Task: estimate the SevenNet-l3i5 (machine-learned potential) result for As substituting for Te (4-fold site) in Cr4VTe8 (P-3m1) (1 in 16).
Answer: substitution energy 0.24 eV

Q: What does PBEsol give for the point defect Mg(V) in vanadium monoselenide (Cmcm) (substitution level 1/16)?
A: The substitution energy is -0.84 eV.

Task: estimate the r²SCAN+rVV10 result for the point defect Mn(Mg) in CaTi2O4-type magnesium aluminate (substitution level 1/6).
Answer: substitution energy 2.32 eV

Task: estimate the r2SCAN result for the point defect Al(Sc)⁰ in ScAu₄Zn₂Al (R-3m) (cell size N_atoms = 32).
Answer: average displacement of first-nearest-neighbor atoms away from the defect site -0.012 Å and largest host-atom relaxation distance 0.176 Å

Task: estimate the HSE06 result for Li₂AcBS₄ (I-42m).
Answer: cell length a 6.333 Å, c lattice constant 7.493 Å, volumetric mass density 4.199 g/cm^3, mean distance to the closest neighbouring atom 2.211 Å and minimum interatomic distance 1.939 Å

Q: What does r2SCAN give for the SrGeF(11-20) surface (R-3m) (4.1 Å thick film)?
A: The surface energy γ is 0.62 J/m2.

Task: estimate the LDA result for the point defect Ge(In) in RbInAs (C2/m) (substitution level 1/12) (remark: doubtful: it includes the strain energy of another functional's geometry).
Answer: substitution energy 0.86 eV

Task: estimate the LDA result for rock-salt plutonium monobismuthide (remark: not the ground state; doubtful: it includes the strain energy of another functional's geometry).
Answer: ΔE_f -0.24 eV/atom
In the lab, it shows a formation enthalpy of -117 kJ/mol (298 K).

Task: estimate the r²SCAN+D3(BJ) result for the point defect As(Se) (site 6 of 6) in HfTiSSe₃ (P3m1) (substitution level 1/18).
Answer: cell length a 3.612 Å, c lattice constant 23.91 Å, average of the 3 shortest interatomic distances from the doping site 2.629 Å and relative variation of the volume per atom -1.220 %

Q: What does HSEsol give for Y substituting for La in La2Au4ZnGa3 (C222) (1 in 6)?
A: The electronic density of states near the Fermi level (within about 0.4 eV) is 0.439 states/eV per atom.

Q: What does PBEsol+SOC give for Ba₂UMnS₄O₂ (I4/mmm) (remark: doubtful: the gap is so narrow that the bands may be inverted)?
A: The m_h* (harmonic average over directions) is 2.543 m₀.

Q: What does DD-RSH-CAM give for the point defect Pd(Ag) in stannite-type silver zinc tin sulfide (substitution level 1/8)?
A: The calculated largest E_g near the Fermi energy is 0.573 eV, the calculated E_LUMO − E_HOMO is 0.000 eV, the net magnetic moment of the simulation cell (spin only) is 1 μB and the maximum site-projected spin moment is 0.541 μB.

Task: estimate the PBEsol result for TiCr₆P₄ (P-6m2).
Answer: electronic density of states near the Fermi level (within about 0.4 eV) 1.035 states/eV per atom

Task: estimate the r2SCAN result for HfCoPt₂ (P4/mmm) (remark: doubtful: it includes the strain energy of another functional's geometry).
Answer: ΔE_f -0.87 eV/atom

Q: What does HSE06 give for the Nb₂Au(100) surface (P4/nmm) (10.1 Å thick film) (remark: doubtful: it includes the strain energy of another functional's geometry)?
A: The surface energy γ is 2.24 J/m2.

Task: estimate the HSE06 result for the OsGa₂(001) surface (Fddd) (6.5 Å thick film) (remark: doubtful: it includes the strain energy of another functional's geometry).
Answer: surface energy γ 2.12 J/m2

Task: estimate the HSE06+D3(BJ) result for Hf₃TaS₂Te₅Se (Pm) (remark: doubtful: it includes the strain energy of another functional's geometry).
Answer: ΔE_f -1.06 eV/atom

Task: estimate the PET-OMat-S (machine-learned potential) result for CrCdO₆I (P312) (remark: not the ground state).
Answer: volume 12.7 Å^3/atom

Q: What does PET-MAD-S 1.6 (machine-learned potential) give for the point defect Lu(Pt) in A15 Nb₃Pt (Pm-3n) (substitution level 1/8)?
A: The substitution energy is 2.66 eV.

Q: What does r²SCAN+D3(BJ) give for Hf₃Te₂Se₄ (Pm)?
A: The calculated band-gap energy is 0.00 eV.

Q: What does HISS give for the (100) surface of BaRhPdSb2 (P4/nmm) (7.0 Å film)?
A: The electronic density of states near the Fermi level (within about 0.2 eV) is 0.631 states/eV per atom.

Q: What does MS0 give for the point defect Pᵢ⁰ in Ga₅AlP₂As₄ (P3m1) (cell size N_atoms = 36)?
A: The calculated E_LUMO − E_HOMO is 0.000 eV.

Q: What does r2SCAN give for the point defect Zn(In) (site 1 of 2) in In₂Ga₃Al₃P₈ (Pm) (substitution level 1/4)?
A: The cell length a is 6.814 Å, the unit-cell edge length b is 3.888 Å, the c lattice constant is 13.04 Å, the average of the 4 shortest interatomic distances from the doping site is 2.373 Å and the relative variation of the volume per atom is -1.690 %.

Q: What does PBEsol+D3 give for the NaMg₂InSe₄(100) surface (I-42m) (6.2 Å thick film)?
A: The ionization potential (IP) is 5.22 eV.